Simulation summary

| Formula | Symmetry | System | Method | Remark | Result |
|---|---|---|---|---|---|
| A15 IrTi3 | - | - | vdW-DF3-opt2 | - | density of states within about 0.4 eV of the Fermi energy 1.360 states/eV per atom |
| Co5TaTi6 | Immm, #71 | (001) surface, 12.6 Å film | DFT (r2SCAN) | doubtful | magnetic moment 0.18 μ_B/atom |
| Cs2SeF4Cl2 | I4/m, #87 | S_Cl, 1 in 8 | hybrid DFT (HSE06) | - | calculated largest gap near EF 2.105 eV; calculated E_LUMO − E_HOMO 1.622 eV; total magnetic moment per cell 1 μ_B; maximum spin magnetic moment on a single atom 0.291 μ_B |
| HfZrCoSi2 | I-4m2 | (100) surface, 7.6 Å film | optB86b-vdW | doubtful: it includes the strain energy of another functional's geometry | surface formation energy 1.82 J/m² |
| dhcp FeH | P6_3/mmc, #194 | (11-20) surface, 3.9 Å film | PBEsol+DMFT | - | largest local d moment surviving at long times in the paramagnet 2.540 μ_B; maximum equal-time d-shell moment 2.718 μ_B |
| FeZn2 | Cmcm | - | DFT (PBEsol) | - | aggregate compressional wave velocity VP 4.923 km s⁻¹; polycrystalline transverse sound velocity 2.550 km s⁻¹; Debye characteristic temperature from elastic data 365.2 K |
| In6La | P4/nbm, #125 | - | MS-PBEl | doubtful | density of states within about 0.4 eV of the Fermi energy 0.269 states/eV per atom |
| Zn2BaSb2 | I4/mmm, #139 | - | DFT (r2SCAN) | - | a-axis length 4.359 Å; unit-cell edge length c 14.59 Å |
| AgCuZnSnTe4 | I-4 | Au substituting for Zn, 1 in 5 | DFT (r2SCAN) | - | calculated E_LUMO − E_HOMO 0.000 eV |
| CuCaBaO3 | P-1, #2 | - | r2SCAN+SOC | - | density of states within about 0.4 eV of the Fermi energy 0.122 states/eV per atom |
| Hg2Cd3S3Se2 | C2, #5 | (100) surface, 9.4 Å film | hybrid DFT (HSE06) | - | average nearest-neighbour interatomic distance 2.431 Å; geometric slab thickness excluding atomic radii 9.093 Å; shortest nearest-neighbor distance 2.296 Å |
| Zn2PdZr2 | P4/mbm, #127 | (101) surface, 10.0 Å film | DFT (PBEsol) | - | density of states within about 0.2 eV of the Fermi energy 0.858 states/eV per atom |
| Ni7Ti | P-6m2, #187 | Ti_Ni^× (site 1 of 3), 24-atom cell | DFT (PBEsol) | - | density of states within about 0.4 eV of the Fermi energy 1.261 states/eV per atom; spin polarisation of the electronic states near the Fermi level -2.15 %; total magnetic moment per cell 0.393 μ_B; maximum spin magnetic moment on a single atom 0.071 μ_B |
| Pd6La2P | R-3m, #166 | - | DFT (PBEsol) | - | wavenumber of the lowest-lying optical phonon at the Brillouin zone centre (negative if imaginary) 59.56 cm^-1 |
| L12 CrPt3 | Pm-3m | Au substituting for Cr, 1 in 8 | hybrid DFT (HSE06) | - | density of states within about 0.4 eV of the Fermi energy 0.784 states/eV per atom; spin polarisation of the electronic states near the Fermi level 24.90 %; total magnetic moment per cell 23.72 μ_B; maximum spin magnetic moment on a single atom 3.493 μ_B |
| GaIrTiMg | F-43m, #216 | (110) surface, 19.7 Å film | DFT (r2SCAN) | - | WF 3.99 eV |
| Sn3P4 | R-3m, #166 | - | hybrid DFT (HSE06) | - | density of states within about 0.2 eV of the Fermi energy 0.145 states/eV per atom |
| PtIrMo6 | Pm-3, #200 | Au_Ir, 1 in 4 | DFT (r2SCAN) | - | ΔE_sub 0.99 eV |
| VK3O4 | I-42m, #121 | (100) surface, 13.9 Å film | DFT (PBEsol) | - | surface formation energy 0.36 J/m² |
| Ga2Cu3NiHf2 | P3m1, #156 | (11-20) surface, 6.2 Å film | HSEsol | - | WF 4.82 eV |
| SnGeSi2Se8 | C2, #5 | Va_Sn^×, 48-atom cell | HSEsol | - | calculated largest gap near EF 1.272 eV; calculated E_LUMO − E_HOMO 1.272 eV; total magnetic moment per cell 2 μ_B; maximum spin magnetic moment on a single atom 0.433 μ_B |
| LaYO4 | Cm | - | DFT (r2SCAN) | - | volume per atom 14.1 Å3/atom |
| SnWS2Te2 | Cm, #8 | Sb_Te (9-fold site), 1 in 12 | r2SCAN+rVV10+SOC | - | density of states within about 0.4 eV of the Fermi energy 0.344 states/eV per atom |
| LiAl3In2S4Se4 | P-4 | - | DFT-LDA | - | calculated band gap 1.48 eV |